With r2SCAN+rVV10, we obtain for atomic F adsorbed on GaAs(100)-(2×2), ending in As-S pairs (coverage 0.78 per nm²) (remark: a bond of the surface opens) a shortest bond from adsorbate F to surface Ga of 1.81 Å.
With PBEsol ΔSCF on r2SCAN+rVV10 geometries, we obtain for a surface Ru atom (bonded to 2 H and 9 Ru; level with the adsorbate-free surface's top heavy atom) beside reacted O3 (split into H2O2 (with H2 from the slab, on Ru) and O (on Ru)) on Ru(0001) surface with a monolayer of hydrogen adsorbed at fcc hollow sites (coverage 0.99 × 10¹⁴ cm⁻²) (remark: other products may be lower) a core-level Ru 3d5/2 binding energy (from the Fermi level, calibrated to one measured line) of 279.72 eV and a core-level Ru 3d5/2 binding-energy shift (relative to the substrate's own line) of -0.28 eV.
Calculations on a Si dangling bond (backed by three O) near the interface of SiO2 on the polar faces of 4H-SiC (4.6 Å into the amorphous SiO2 from interface 1, the Si face, (0001), of 4H-SiC against SiO2, total charge 0, reaction: Si-Cl + H2O → Si-OH + HCl) with DFT (r2SCAN) (remark: one path at one site in one model; an end point may not be fully relaxed; not checked against measurements) yield an energy of the initial state relative to the neutral passivated site alone and H2O in the gas of -0.24 eV.
With HSE06 on r2SCAN geometries, we obtain for an H atom (neighbours In at 1.89 Å (which has 5 O), In at 2.24 Å (4 O); nearest O at 2.71 and 2.80 Å) at an O vacancy holding two H (charge +2; as one H on metal and a hydroxyl; the missing O was bonded to 2 In, 1 Ga and 1 Zn; nearest metals In at 2.1 Å, Zn at 2.2 Å, In at 2.2 Å, Ga at 2.4 Å and Ga at 3.7 Å) in amorphous In-Ga-Zn-O (In:Ga:Zn = 10:1:1) (remark: such values missed their lab check, which had only other elements; a learned potential made the glass) a quadrupole coupling C_Q of ²H of 0.033 MHz and a field-gradient asymmetry η of 0.51.
With harmonic transition-state theory on RPBE//rev-vdW-DF2, we obtain for Ta(CH3)2Cl2* → Ta(CH3)Cl2* + CH3* on Si-terminated TaSi2(10-12) (remark: the surface itself rearranges; the saddle has no imaginary mode on a rigid slab; the saddle is mainly another motion than the bond's breaking) a log10 of the forward rate constant in s⁻¹ (200 °C) of 8.9, a log10 of the forward rate constant in s⁻¹ (300 °C) of 9.5, a log10 of the forward rate constant in s⁻¹ (400 °C) of 10.0 and a log10 of the backward rate constant in s⁻¹ (300 °C, per site at unit coverages) of -1.9.
With DFT (r2SCAN), we obtain for a Ga atom (bonded to 4 O; 2.88 Å from the defect) at interstitial H (charge +1; as a hydroxyl; nearest metals In at 2.3 Å, Ga at 2.4 Å, In at 2.5 Å, Ga at 2.6 Å and Ga at 2.9 Å) in am-InGaZnO4 (remark: such values missed their lab check; a learned potential made the glass) a quadrupole coupling C_Q of ⁷¹Ga of -13.1 MHz and a field-gradient asymmetry η of 0.72.
Calculations on wurtzite-structure AlN with an overall cation-site In fraction of 25% and the dopants placed only in every other basal plane (Al36In12N48 periodic cell, no epitaxial constraint, relaxed lattice) with hybrid DFT (HSE06) yield a static permittivity perpendicular to c (at fixed strain) of 8.68 and a static permittivity along c (at fixed strain) of 9.60.
With hybrid DFT (HSE06), we obtain for O_i in a-In-Ga-Zn-O (In:Ga:Zn = 4:1:1) (EF − E_CBM = 0, Δμ = 0 with respect to ½O2) (remark: a learned potential made the glass; not checked against measurements, and a related check on crystals missed) a standard deviation over sites of the formation energy (charge 0) of 0.27 eV and a standard deviation over sites of the formation energy (charge -2) of 0.39 eV.
With r2SCAN with spin–orbit coupling, we obtain for L12 VRh3 (r2SCAN-optimized geometry) a product ρλ of resistivity and mean free path (constant mean free path) of 9.35 ×10⁻¹⁶ Ω m².
Calculations on the reaction Co(acac)2* → Co(acac)* + acac* on Al/Co-terminated CoAl(110) precovered with 5.0 CH3 per nm² (1.6 nm² cell, acac: acetylacetonate) with r2SCAN+rVV10//rev-vdW-DF2 (remark: the same calculation in rev-vdW-DF2 missed its lab check on clean surfaces' barriers; the energy of spin polarization is rev-vdW-DF2's; the layer rearranges into a higher form than its reference, and a lower one may exist; the clean surface's value is doubtful; getting through the layer probably has a higher barrier; only an estimate, as no saddle converged; the slab's lower magnetic state isn't used; may be off by tenths of an eV, from the treatment of spin; may be bound too weakly, as this method favours another spin; it binds differently on the clean surface) yield an energy of the transition state less that on the clean surface, both relative to the gas of 0.69 eV.
Calculations on Mn at the Cu Σ3 (111)[1-10] symmetric tilt GB (fcc) (Γ = 1/0.66 atoms/nm²) with DFT (r2SCAN) (remark: this method missed its lab check) yield a segregation energy from a substitutional site in bulk Cu (negative if bound) (most stable site) of 0.02 eV.
With ωB97M-V/SMD//B3LYP-D4, we obtain for the second transition state in the aqueous cleavage of the Si-Cl bond of Si(OSiH3)2(OH)-Cl (a cluster model of SiO2 with leftover Cl) by F⁻ (3 further explicit waters, etchant at 1 mol/L, associative path; at this point: Si-Cl breaks) a Si-Cl Wiberg bond order (bond to the leaving group) of 0.38, an intrinsic atomic orbital charge on the central Si of 1.86 e and an intrinsic atomic orbital charge on the leaving Cl of -0.69 e.